Calculated properties

| crystal | case | functional | remark | impurity-induced excess boundary resistance (resistance × area) [fΩ m²] | AR [fΩ m²] | average electron reflection coefficient [%] | area-normalised Landauer conductance, G/A [×10¹⁵ S/m²] |
|---|---|---|---|---|---|---|---|
| Sn at the Σ5 (310)[001] symmetric tilt grain boundary in bcc W | substituting for W, 3.15 solute atoms per nm² | PBEsol + Landauer transport | the same calculation in r2SCAN missed its lab check on pure metals' clean boundaries; may not be converged | 0.59 | 1.61 | 60.6 | 0.3754 |